Simulation summary

## SiCl₂Br + Cl⁻ channel of DEA to gaseous SiCl₃Br
B2GP-PLYP-D3(BJ)//ωB97X-D3(BJ) results
remark: not checked against measurements
thermochemical threshold at 0 K: 1.02 eV

## reaction SnCl₂(CO)(g) + e⁻ → SnCl₂⁺(g) + CO(g) + 2e⁻
PBE0-D3(BJ)//ωB97X-D3(BJ) results
remark: not checked against measurements
thermochemical threshold at 0 K: 10.05 eV

## gas-phase dissociative ionization e⁻ + ZrF4(py) → ZrF3(py) + F⁺ + 2 e⁻, py: pyridine
ωB97M-V//ωB97X-D3(BJ) results
remark: not checked against measurements
thermochemical threshold at 0 K: 24.05 eV

## gas-phase dissociative ionization e⁻ + RhCp(chd) → RhCp⁺ + chd + 2 e⁻, chd: 1,3-cyclohexadiene
ωB97M-V//ωB97X-D3(BJ) results
remark: not checked against measurements
thermochemical threshold at 0 K: 9.68 eV